DFT-HSE06 predicts that Fr4RbBr5 (Immm) has a calculated band gap of 5.1 eV.

DFT-HSE06 predicts that Mg2TiSnO6 (R3) has a calculated band gap of 4.9 eV.

DFT-HSE06 predicts that C12H32N2O20P4Sn6 (P-1) has a calculated band gap of 4.5 eV.

DFT-HSE06 gives LiTiNiAl (F-43m) a calculated band gap of 1.1 eV.

r2SCAN+rVV10 predicts that NaZnAsSe3 (P2_1/m) has a calculated band gap of 1.4 eV.

DFT-HSE06 gives C19H18N2 (P-1) a calculated band gap of 3.2 eV.

DFT-HSE06 predicts that PdBrCl3 (P1) has a calculated band gap of 1.5 eV.

DFT-HSE06 gives ordered CsSr0.5Ca0.5Sb (P-4m2) a calculated band gap of 2.2 eV.

DFT-r2SCAN predicts that Tl3CeF7 (Cm) has a calculated band gap of 1.8 eV.

DFT-r2SCAN gives ScRuAs (Ima2) a calculated band gap of 0.0 eV.

DFT-r2SCAN predicts that Li4Tb3ErS8 (R-3m) (remark: 4f levels left out) has a calculated band gap of 2.3 eV.

DFT-HSE06 gives K2PO2N (Cmcm) a calculated band gap of 4.5 eV.

r2SCAN+U gives NiNb3(PO4)6 (P1) a calculated band gap of 0.5 eV.

DFT-HSE06 predicts that BiMnNbO5 (P-1) has a calculated band gap of 3.7 eV.

DFT-HSE06 predicts that Ba3Sn2Sb2 (C2/m) has a calculated band gap of 0.2 eV.

DFT-HSE06 predicts that LaCu(SO4)2 (P-3m1) has a calculated band gap of 4.0 eV.